Computed values

We ran ωB97M-V//ωB97X-D3(BJ) on the RuH(PF3)3 + H⁺ dissociation channel of the isolated, rearranged RuH2(PF3)3⁺ ion (remark: not checked against measurements) and found that its 0 K dissociation energy is 8.53 eV.
We ran ωB97M-V//ωB97X-D3(BJ) on the gas-phase dissociative ionization e⁻ + GeMe3(OH) → GeMe2(OH) + CH3⁺ + 2 e⁻ (remark: not checked against measurements) and found that its 0 K thermochemical threshold energy is 13.13 eV.
We ran r2SCAN on Cu replacing B in cubic boron nitride (in the q = -2 charge state) (remark: such values missed their lab check) and found that its initial-state EB(defective) − EB(pristine) for N 1s, averaged over 4 atoms 1.8 Å from the defect center is -2.87 eV.
When CH3NCCH2 on Al-terminated RuAl(100) is calculated with r2SCAN+rVV10//rev-vdW-DF2 (remark: the same calculation in rev-vdW-DF2 missed its lab check on binding energies), the adsorption free energy in the harmonic approximation at 200 °C and 10 Pa is -1.02 eV, the adsorption free energy in the harmonic approximation at 300 °C and 10 Pa is -0.73 eV and the adsorption free energy in the harmonic approximation at 400 °C and 10 Pa is -0.43 eV.
We ran r2SCAN+rVV10 on In_5 cluster on α-cristobalite SiO2(101) with 4.9 single silanols per nm² (lowest heaped or upright form) and found that its min. d(In–In), intracluster is 2.86 Å, its minimum distance to surface O atoms is 2.73 Å, its net Bader charge of the cluster is 0.23 e, its total Hirshfeld spin moment of the cluster is 1.0 μB and its E_adh, frozen free-cluster reference (positive = bound) is 1.10 eV.
When an isolated system of one neutral tungsten atom and one neutral mercury atom (lowest electronic state found, head-on collision, by centre-of-mass energy) is calculated with scalar-relativistic MP2 (remark: not checked against measurements), the minimum approach distance at an energy of 300 eV is 1.018 Å.
We ran ωB97M-V//r2SCAN+rVV10 on the reaction AlH2* + F* → Al vacancy + AlH2F(g) at a top Al atom (originally bonded to 5 F) on α-AlF3(11-20) surface (1.39 nm² cell) (remark: not checked against measurements) and found that its E_des of the etch product is 3.37 eV.
We ran LAK ΔSCF on r2SCAN geometries on an O atom (of a hydroxyl; neighbours Zn at 1.90 Å (which has 4 O), In at 2.42 Å (5 O); H at 0.965 Å; 0.97 Å from the defect) at interstitial H (charge -1; as a hydroxyl; nearest metals Zn at 2.5 Å, In at 2.9 Å, Ga at 3.3 Å, Ga at 3.4 Å and Zn at 3.6 Å) in amorphous InGaZnO4 of low density (4.75 g/cm³) (remark: a learned potential made the glass; it may ionize in a larger cell; metals trap two of the electrons, and in HSE06 such forms are almost never as stable as charge +1; without the cell's charged background, about 0.2 eV higher per unit of positive charge) and found that its O 1s chemical shift in binding energy, referenced to the average of all O sites in the defect-free film is 0.45 eV.
When a Si atom (in C3H9Si; bonded to 3 C, and to O of the surface) of the adsorbed product of the step O-H* + SiMe3(NMe2) → O-SiMe3* + HNMe2 on OH-terminated β-Ga2O3(010) with 5.8 terminal and 5.8 bridging hydroxyls per nm² (coverage 0.73 per nm²) is calculated with PBEsol ΔSCF on r2SCAN+rVV10 geometries (remark: not checked against measurements; the product may have lower forms), the Si 2p3/2 binding energy shift with respect to Si bound to one N and 3 C in gaseous (dimethylamino)trimethylsilane is -0.49 eV.
When a vacancy of N in wurtzite AlN (P63mc) (net spin 0 μB at charge +1 and 1 μB at charge 0) is calculated with HSE06, the (0/+) charge transition level above the VBM is 4.24 eV and the donor ionization energy (0/+) is 1.35 eV.
When the transition state of the gas-phase reaction MoH2Cp2 + SiH3OH → MoH(OSiH3)Cp2 + H2 (singlet path; second reactant: a molecular model of a lone silanol, in its smallest model; surface modeled: silica) is calculated with ωB97X-D3(BJ), the breaking Mo–H bond length is 2.30 Å, the MBO of the breaking Mo–H bond is 0.25, the breaking H–O bond length is 1.68 Å, the MBO of the breaking H–O bond is 0.05, the d(Mo–O) of the forming bond is 2.72 Å and the Mayer bond order of the developing molybdenum–oxygen bond is 0.22.
We ran r2SCAN with semicore states on a Zn atom (bonded to 5 O at 1.97 to 2.15 Å) in amorphous phase of In-Ga-Zn-O with 3:1:1 cation stoichiometry (defect-free, quenched sample 2) (remark: such values missed their lab check; a learned potential made the glass; the sign means little, as η is near 1) and found that its nuclear quadrupole coupling constant C_Q of ⁶⁷Zn is 23.5 MHz.
We ran r2SCAN+rVV10 with PBEsol's Born charges and ε∞ on perovskite-phase BaTiO3 with Ba and O vacancies (1 and 1, respectively, per 8 formula units) (lowest arrangement found, stress-free, space group Cm, pseudocubic axes a ≤ b ≤ c, single domain at 0 K and fixed strain) (remark: this method missed its lab check; the cell is polar, so this may be a frozen ferroelectric's response) and found that its average static dielectric constant is 58.4, its zero-frequency relative permittivity along a is 76.8, its static permittivity εb is 76.8 and its static dielectric tensor component εcc is 21.6.
We ran r2SCAN on Si on Hf's site next to Si on Hf's site in HfO2 (Pca21) (charge 0, C1 symmetry, local vibrational mode: the highest of 2 found about its light atoms, mostly of atoms other than the defect's Si and Si) and found that its mode kinetic energy fraction on O at 1.72 Å from the defect's Si is 0.53, its mode kinetic energy fraction on O at 1.86 Å from the defect's Si is 0.19, its squared amplitude of the normalized mass-weighted eigenvector on an O atom close to the defect is 0.07, its proportion of the vibrational mode's kinetic energy carried by the defect Si with the smaller separation from its closest O is 0.05 and its mode kinetic energy fraction on O at 1.71 Å from the defect's Si is 0.02.
When gaseous Pd(allyl)⁻ (singlet, rearranged, anion of: (allyl)palladium) is calculated with ωB97X-D3(BJ), the Hirshfeld partial charge on palladium is -0.23 e.
When rhombohedral InGaZnO4 (R3m) with Nb substituting for 25% of the Zn (3.1×10²¹ dopants per cm³) (crystal with Ga and Zn in separate layers, periodic array of neutral dopants, at the undoped r2SCAN lattice, no spin-orbit coupling) is calculated with TASK on r2SCAN geometries (remark: not checked against measurements), the M_tot per dopant is 2.05 μB, the on-site magnetic moment of niobium is 1.59 μB and the magnetic moment on the atoms neighboring Nb is -0.03 μB.
When Hf(NEtMe)4 adsorbed on bare Ru(0001) (coverage 0.63 per nm², intact) is calculated with r2SCAN+rVV10, the min. d(Hf–Ru), adsorbate Hf to surface Ru is 2.83 Å, the min. d(N–Ru), adsorbate N to surface Ru is 2.22 Å, the min. d(H–Ru), adsorbate H to surface Ru is 2.07 Å, the largest change in Hf–N bond distance upon adsorption is 0.130 Å, the largest change in C–H bond distance upon adsorption is 0.030 Å and the largest change in C–N bond distance upon adsorption is 0.025 Å.
When one Ne atom in amorphous-phase Si2N2O (at one cell's bottleneck, in a ring of 5 Si, 4 N and 1 O atoms, centred 1.61 Å from the nearest atom of the undisturbed glass, closest contact Ne to O 2.12 Å) is calculated with rev-vdW-DF2 on r2SCAN+rVV10 geometries (remark: not checked against measurements; a learned potential made the glass), the overall permeation barrier along the optimal minimum-energy path (MEP) through the glass, referenced to the isolated gas species is 2.93 eV and the bottleneck energy of the easiest diffusion path through the glass, relative to the most stable site is 2.91 eV.
We ran RPBE//rev-vdW-DF2 on atomic Ir adsorbed on Ir(111) precovered with 5.8 CO per nm² (1.03 nm² cell) (remark: the same calculation in rev-vdW-DF2 missed its lab check on clean surfaces) and found that its formation energy with respect to Ir(s) is 2.01 eV and its shift in adsorption energy vs. the clean surface (positive if weaker) is 0.30 eV.
When gaseous SiH(NCMe) (name: (acetonitrile)hydridosilicon) is calculated with ωB97M-V//ωB97X-D3(BJ) (remark: not checked against measurements), the adiabatic electron affinity is 1.15 eV.
When cleavage of the WHF–F bond in gas-phase WHF2 is calculated with ωB97M-V//ωB97X-D3(BJ) (remark: not checked against measurements; a ground state's spin is unsure), the bond cleavage energy at 0 K is 5.89 eV.
When an I atom (bonded to Si) of intact adsorbed SiH2I2 on a-Si3N4 with 4.3 NH2/nm² and 4.3 NH/nm² (coverage 0.86 per nm²) is calculated with PBEsol ΔSCF on r2SCAN+rVV10 geometries (remark: its lab check passed, but had no case like this; one small patch, and a learned potential made the glass; the surface is metastable, as it has a lower form; partly dissociated, with a bond stretched by over 18%), the I 3d5/2 XPS peak position on a binding-energy scale zeroed at the adsorbate-free surface's vacuum level and calibrated with one measured line is 623.91 eV.
When MoCl5 adsorbed on a full inhibitor layer of (dimethylamino)trimethylsilane (bound by SiMe3(NMe2) → SiC5H14N* + ½ H2; 2.0 per nm²), less one molecule per cell, on clean Mo(110) (1.54 nm² cell) is calculated with r2SCAN+rVV10 (remark: not checked against measurements), the non-dissociative adsorption energy (negative if bound) is -7.35 eV.
When the reaction Si3H8* + Br* → SiH3SiH2SiH2* + HBr* on Si-terminated tetragonal WSi2(112) is calculated with RPBE//rev-vdW-DF2, the Ea relative to separately adsorbed reactants is 1.56 eV.